First-principles data

Al6WNb (space group P4/mmm), at 12 GPa; DFT (PBEsol); lowest ω_opt(Γ) (< 0 if imaginary) 136.8 cm^-1
PdAl2 (space group Fm-3m); DFT (PBEsol); lowest ω_opt(Γ) (< 0 if imaginary) 242.5 cm^-1
titanium monosilicide (TiSi) (space group Cmmm), +1% biaxial strain in the (010) plane, other dimensions held; DFT (PBE); lowest ω_opt(Γ) (< 0 if imaginary) 112.3 cm^-1
AgRbO (space group P4/nmm); SevenNet-l3i5+D3(BJ) (machine-learned potential) (remark: doubtful: it relaxed to a cell whose proportions differ from the given one's by over 8%); lowest ω_opt(Γ) (< 0 if imaginary) -77.23 cm^-1
Hg2Sr2CTe (space group P-6); MACE-MPA-0 (machine-learned potential); lowest ω_opt(Γ) (< 0 if imaginary) -134.6 cm^-1
Cd2AgAu (space group Fm-3m), on the lattice of AuAgZn2; DFT (PBE); lowest ω_opt(Γ) (< 0 if imaginary) 131.0 cm^-1
GeSi7C8 (space group Pm); DFT (PBEsol); lowest ω_opt(Γ) (< 0 if imaginary) 159.0 cm^-1; mean clamped-ion dielectric constant 7.313; static refractive index n(0) averaged over directions 2.704
Bi4Ga3Al (space group P-43m); PET-OMAD-S (machine-learned potential); lowest ω_opt(Γ) (< 0 if imaginary) 26.01 cm^-1
ZnSiN2 (space group R3m), -2.4% biaxial strain in the (0001) plane; PET-MAD-S 1.6 (machine-learned potential); lowest ω_opt(Γ) (< 0 if imaginary) 177.4 cm^-1
AlBN2 (space group P3m1), -1.5% biaxial strain in the (0001) plane; DFT (PBEsol); lowest ω_opt(Γ) (< 0 if imaginary) 299.9 cm^-1; mean clamped-ion dielectric constant 4.949
SnSiS4 (space group F-43m); MACE-MPA-0 (machine-learned potential); lowest ω_opt(Γ) (< 0 if imaginary) -134.6 cm^-1
Ge5SSeTe3 (space group I4mm); PET-OMAD-S (machine-learned potential); lowest ω_opt(Γ) (< 0 if imaginary) -121.3 cm^-1